First-principles data

Compound & Case & Functional & Remark & Length of the newly formed Ti–O bond in the product [Å] \\
\hline
Si(100)-(2×1), with one OH and one H on each dimer, and every OH on the same side of the row & reaction O-H* + O-Ti(NMe2)3* → (O)2Ti(NMe2)2* + HNMe2 (later ligand exchange; following O-H* + Ti(NMe2)4 → O-Ti(NMe2)3* + HNMe2; the grafted Ti is bonded to one O of the surface), 1.18 nm² cell & r2SCAN+rVV10 & may be largely strain & 1.86 \\